DFT results

Crystal  Case  Functional  Remark  Ionisation energy (from the bulk band edge, mean of both faces) [eV]
unsupported 2-cation-layer ZrO$_2$ (101) slab cleaved from the tetragonal P42/nmc phase  hkl in the 3.6 × 3.6 × 5.2 Å cell setting, 4 H$_2$O/45 Å² adsorbed on each face  one-shot HSE06 on r2SCAN+rVV10 orbitals and geometries  this method missed its lab check; sensitive to the arrangement of H; the k-mesh can miss a band edge  6.74
vacuum-separated HfO$_2$ (-111) slab containing 5 cation layers and constructed from the monoclinic structure (space group P21/c)  adsorbate-free  one-shot HSE06 on r2SCAN+rVV10 orbitals and geometries  this method missed its lab check; the k-mesh can miss a band edge  8.02